We ran DFT (PBEsol) on Al₀.₆₇Sc₀.₃₃N (wurtzite), La content 8.33% of cation sites ((0001) film at +3% biaxial strain, one quasi-random Al28Sc16La4N48 cell, lowest unconstrained path found for polarization reversal in 48 formula units) (remark: not checked against measurements) and found that its ferroelectric switching barrier is 36.0 meV per formula unit. When polar orthorhombic (Pca21) Hf0.5Zr0.5O2 with Gd on 3.12% of the cation sites, Ga on 3.12% of the cation sites and compensating vacancies on 1.56% of the O sites (stress-free, one quasi-random Hf15Zr15GdGaO63 cell, uniform polarization reversal with oxygen crossing the cation planes, through Pbcm) is calculated with HSE06 on r2SCAN+rVV10 geometries (remark: not checked against measurements), the ferroelectric switching barrier is 164.4 meV per formula unit. When Ga₀.₇₅Sc₀.₂₅N (wurtzite), Y content 2.08% of cation sites (stress-free, one quasi-random Ga35Sc12YN48 cell, uniform polarization reversal through the layered hexagonal structure) is calculated with DFT (PBEsol) (remark: not checked against measurements), the ferroelectric switching barrier is 237.2 meV per formula unit and the energy difference between the reversed and initial states at fixed dopant positions is 3.8 meV per formula unit. When w-AlN with 6.25% Ge and 2.08% compensating vacancies on the cation sublattice (stress-free, one quasi-random Al44Ge3N48 cell, lowest unconstrained path found for polarization reversal in 48 formula units) is calculated with DFT (PBEsol) (remark: not checked against measurements), the ferroelectric switching barrier is 78.6 meV per formula unit. When Pca2₁ Hf₀.₅Zr₀.₅O₂ with La on 3.12% and Ta on 3.12% of the cation sites (stress-free, one quasi-random Hf15Zr15LaTaO64 cell, uniform polarization reversal with the polar and spacer layers swapping roles) is calculated with HSE06 on r2SCAN+rVV10 geometries (remark: not checked against measurements; may be too low, as this method's own top may lie elsewhere; another path to the same state is lower), the ferroelectric switching barrier is 36.6 meV per formula unit. When wurtzite Al₀.₆₇Sc₀.₃₃N in which Mg replaces 12.5% of the cations and 4.17% of the N sites are left vacant for charge compensation (stress-free, one quasi-random Al26Sc16Mg6N46 cell, uniform polarization reversal through the layered hexagonal structure) is calculated with HSE06 on r2SCAN+rVV10 geometries (remark: not checked against measurements; probably an upper bound), the ferroelectric switching barrier is 24.0 meV per formula unit. We ran HSE06 on r2SCAN+rVV10 geometries on cerium-doped HfO₂ in the polar Pca2_1 phase, Ce on 6.25% of cation sites ((001) film at 0% biaxial strain, one quasi-random Hf30Ce2O64 cell, uniform polarization reversal with oxygen crossing the cation planes, through Pbcm) (remark: not checked against measurements) and found that its ferroelectric switching barrier is 196.6 meV per formula unit. When wurtzite AlN with Gd on 8.33% of the cation sites (stress-free, one quasi-random Al44Gd4N48 cell, lowest unconstrained path found for polarization reversal in 48 formula units) is calculated with HSE06 on r2SCAN+rVV10 geometries (remark: not checked against measurements), the ferroelectric switching barrier is 67.7 meV per formula unit. We ran HSE06 on r2SCAN+rVV10 geometries on wurtzite AlN with Si on 12.5% of the cation sites and compensating vacancies on 4.17% of the cation sites (stress-free, one quasi-random Al40Si6N48 cell, lowest unconstrained path found for polarization reversal in 48 formula units) (remark: not checked against measurements) and found that its ferroelectric switching barrier is 80.2 meV per formula unit. We ran r2SCAN+rVV10 on wurtzite Al₀.₆₇Sc₀.₃₃N with Ca on 4.17% of the cation sites and O on 4.17% of the anion sites (stress-free, one quasi-random Al30Sc16Ca2N46O2 cell, lowest unconstrained path found for polarization reversal in 48 formula units) (remark: not checked against measurements) and found that its ferroelectric switching barrier is 63.6 meV per formula unit. When polar orthorhombic (Pca21) HfO₂ with Y on 3.12% of the cation sites and F on 1.56% of the anion sites (stress-free, one quasi-random Hf31YO63F cell, uniform polarization reversal through the tetragonal structure) is calculated with r2SCAN+rVV10 (remark: not checked against measurements), the ferroelectric switching barrier is 82.9 meV per formula unit, the energy difference between the reversed and initial states at fixed dopant positions is 3.2 meV per formula unit and the ½ΔP on switching, c-axis component is 52.0 μC cm⁻². When Pca2₁ ZrO₂ with Y on 12.5% and Ta on 12.5% of the cation sites (stress-free, one quasi-random Zr24Y4Ta4O64 cell, uniform polarization reversal with oxygen crossing the cation planes, through Pbcm) is calculated with HSE06 on r2SCAN+rVV10 geometries (remark: not checked against measurements), the ferroelectric switching barrier is 155.0 meV per formula unit. When Pca2₁ Hf₀.₅Zr₀.₅O₂ with Sc on 6.25% and Ta on 6.25% of the cation sites (stress-free, one quasi-random Hf14Zr14Sc2Ta2O64 cell, lowest unconstrained path found for polarization reversal in 32 formula units) is calculated with DFT-LDA (remark: not checked against measurements), the ferroelectric switching barrier is 53.1 meV per formula unit. We ran DFT-LDA on polar orthorhombic (Pca21) ZrO2 with Gd on 6.25% of the cation sites and compensating vacancies on 1.56% of the O sites ((111) film at 0% biaxial strain, one quasi-random Zr30Gd2O63 cell, uniform polarization reversal with oxygen crossing the cation planes, through Pbcm) (remark: not checked against measurements) and found that its ferroelectric switching barrier is 149.6 meV per formula unit, its energy difference between the reversed and initial states at fixed dopant positions is 15.3 meV per formula unit and its ½ΔP on switching, c-axis component is 68.2 μC cm⁻². When wurtzite GaN with B on 8.33% of the cation sites ((0001) film at -3% biaxial strain, one quasi-random Ga44B4N48 cell, uniform polarization reversal through the layered hexagonal structure) is calculated with r2SCAN+rVV10 (remark: not checked against measurements), the ferroelectric switching barrier is 567.5 meV per formula unit and the energy difference between the reversed and initial states at fixed dopant positions is -0.2 meV per formula unit. We ran DFT (PBEsol) on Pca2₁ Hf₀.₅Zr₀.₅O₂ ((001) film at -3% biaxial strain, one quasi-random Hf16Zr16O64 cell, uniform polarization reversal through the tetragonal structure) (remark: not checked against measurements) and found that its ferroelectric switching barrier is 62.3 meV per formula unit and its ½ΔP on switching, c-axis component is 63.9 μC cm⁻². When GaN (wurtzite), Sc content 33.3% of cation sites ((0001) film at -2% biaxial strain, one quasi-random Ga32Sc16N48 cell, uniform polarization reversal through the layered hexagonal structure) is calculated with r2SCAN meta-GGA (remark: not checked against measurements), the ferroelectric switching barrier is 444.1 meV per formula unit and the energy difference between the reversed and initial states at fixed dopant positions is 0.7 meV per formula unit. When wurtzite GaN with 8.33% Li and 8.33% Nb on the cation sublattice (stress-free, one quasi-random Ga40Li4Nb4N48 cell, uniform polarization reversal through the layered hexagonal structure) is calculated with r2SCAN meta-GGA (remark: not checked against measurements), the ferroelectric switching barrier is 277.8 meV per formula unit, the energy difference between the reversed and initial states at fixed dopant positions is -5.9 meV per formula unit and the ½ΔP on switching, c-axis component is 122.7 μC cm⁻². When polar orthorhombic (Pca21) Hf₀.₅Zr₀.₅O₂ with Zn on 3.12% of the cation sites and compensating vacancies on 1.56% of the O sites (stress-free, one quasi-random Zr16Hf15ZnO63 cell, uniform polarization reversal with the polar and spacer layers swapping roles) is calculated with DFT (PBEsol) (remark: not checked against measurements; another path to the same state is lower), the ferroelectric switching barrier is 100.4 meV per formula unit. When polar orthorhombic (Pca21) Hf₀.₅Zr₀.₅O₂ with Bi on 12.5% of the cation sites and compensating vacancies on 3.12% of the O sites (stress-free, one quasi-random Hf14Zr14Bi4O62 cell, uniform polarization reversal with the polar and spacer layers swapping roles) is calculated with DFT-LDA (remark: not checked against measurements), the ferroelectric switching barrier is 27.8 meV per formula unit, the energy difference between the reversed and initial states at fixed dopant positions is 19.8 meV per formula unit and the ½ΔP on switching, c-axis component is 43.2 μC cm⁻². When polar orthorhombic HfO₂ whose cation sites are 3.12% Al and 3.12% Gd, with 1.56% of the O sites vacant to compensate (stress-free, one quasi-random Hf30AlGdO63 cell, uniform polarization reversal with the polar and spacer layers swapping roles) is calculated with HSE06 on r2SCAN+rVV10 geometries (remark: not checked against measurements; may be too low, as this method's own top may lie elsewhere; another path to the same state is lower), the ferroelectric switching barrier is 42.5 meV per formula unit. When titanium-doped Hf₀.₅Zr₀.₅O₂ in the polar Pca2_1 phase, Ti on 6.25% of cation sites ((111) film at -3% biaxial strain, one quasi-random Hf15Zr15Ti2O64 cell, uniform polarization reversal through the tetragonal structure) is calculated with HSE06 on r2SCAN+rVV10 geometries (remark: not checked against measurements), the ferroelectric switching barrier is 17.7 meV per formula unit. When polar orthorhombic (Pca21) HfO2 ((101) film at -2% biaxial strain, uniform polarization reversal with the polar and spacer layers swapping roles) is calculated with HSE06 on r2SCAN+rVV10 geometries (remark: not checked against measurements; may be too low, as this method's own top may lie elsewhere), the ferroelectric switching barrier is 20.2 meV per formula unit. When Pca2₁ ZrO₂ with Gd on 3.12% and Ta on 3.12% of the cation sites (stress-free, one quasi-random Zr30GdTaO64 cell, uniform polarization reversal with oxygen crossing the cation planes, through Pbcm) is calculated with HSE06 on r2SCAN+rVV10 geometries (remark: not checked against measurements), the ferroelectric switching barrier is 162.6 meV per formula unit. When polar o-phase (Pca21) Hf₀.₅Zr₀.₅O₂ containing uncompensated O vacancies at a site concentration of 3.12% (stress-free, one quasi-random Hf16Zr16O62 cell, uniform polarization reversal with the polar and spacer layers swapping roles) is calculated with DFT-LDA (remark: not checked against measurements), the ferroelectric switching barrier is 60.7 meV per formula unit, the energy difference between the reversed and initial states at fixed dopant positions is 13.7 meV per formula unit and the ½ΔP on switching, c-axis component is 57.9 μC cm⁻². When GaN (wurtzite), Sc content 37.5% of cation sites (stress-free, one quasi-random Ga30Sc18N48 cell, lowest unconstrained path found for polarization reversal in 48 formula units) is calculated with r2SCAN+rVV10 (remark: not checked against measurements), the ferroelectric switching barrier is 77.3 meV per formula unit. We ran r2SCAN meta-GGA on polar orthorhombic (Pca21) ZrO2 with Mg on 3.12% of the cation sites and compensating vacancies on 1.56% of the O sites ((001) film at -2% biaxial strain, one quasi-random Zr31MgO63 cell, uniform polarization reversal through the tetragonal structure) (remark: not checked against measurements) and found that its ferroelectric switching barrier is 33.8 meV per formula unit, its energy difference between the reversed and initial states at fixed dopant positions is 9.7 meV per formula unit and its ½ΔP on switching, c-axis component is 54.3 μC cm⁻². When polar orthorhombic (Pca21) Hf₀.₅Zr₀.₅O₂ with Be on 3.12% of the cation sites and compensating vacancies on 1.56% of the O sites (stress-free, one quasi-random Zr16Hf15BeO63 cell, uniform polarization reversal through the tetragonal structure) is calculated with DFT-LDA (remark: not checked against measurements), the ferroelectric switching barrier is 34.9 meV per formula unit, the energy difference between the reversed and initial states at fixed dopant positions is 15.5 meV per formula unit and the ½ΔP on switching, c-axis component is 49.5 μC cm⁻². When AlN (wurtzite), Sc content 41.7% of cation sites ((0001) film at 0% biaxial strain, one quasi-random Al28Sc20N48 cell, uniform polarization reversal through the layered hexagonal structure) is calculated with HSE06 on r2SCAN+rVV10 geometries (remark: not checked against measurements), the ferroelectric switching barrier is 169.2 meV per formula unit. We ran r2SCAN meta-GGA on wurtzite Zn₀.₆₇Mg₀.₃₃O in which Na replaces 4.17% of the cations and 2.08% of the O sites are left vacant for charge compensation (stress-free, one quasi-random Zn30Mg16Na2O47 cell, uniform polarization reversal through the layered hexagonal structure) (remark: not checked against measurements) and found that its ferroelectric switching barrier is 48.1 meV per formula unit, its energy difference between the reversed and initial states at fixed dopant positions is 4.5 meV per formula unit and its ½ΔP on switching, c-axis component is 77.0 μC cm⁻². We ran r2SCAN+rVV10 on Ga₀.₇₅Sc₀.₂₅N (wurtzite), Lu content 12.5% of cation sites (stress-free, one quasi-random Ga30Sc12Lu6N48 cell, uniform polarization reversal through the layered hexagonal structure) (remark: not checked against measurements) and found that its ferroelectric switching barrier is 180.2 meV per formula unit, its energy difference between the reversed and initial states at fixed dopant positions is 3.8 meV per formula unit and its ½ΔP on switching, c-axis component is 109.3 μC cm⁻². We ran r2SCAN meta-GGA on GaN (wurtzite), Yb content 33.3% of cation sites (stress-free, one quasi-random Ga32Yb16N48 cell, lowest unconstrained path found for polarization reversal in 48 formula units) (remark: not checked against measurements) and found that its ferroelectric switching barrier is 63.3 meV per formula unit.